Computed values

Crystal & Case & Method & Remark & ⁶⁷Zn C_Q [MHz] & Asymmetry η$_{Q}$ of the quadrupole coupling tensor \\
\hline
amorphous InGaZnO$_{4}$ & Zn atom (neighbours O at 1.92, 1.99, 2.05 and 2.06 Å; nearest metal Ga at 2.76 Å; 2.27 Å from the defect) at interstitial H (charge +1; as a hydroxyl; nearest metals Zn at 2.3 Å, Zn at 2.3 Å, Zn at 2.5 Å, In at 2.6 Å and Ga at 2.9 Å) & DFT-r2SCAN & such values missed their lab check; a learned potential made the glass & 22.0 & 0.55 \\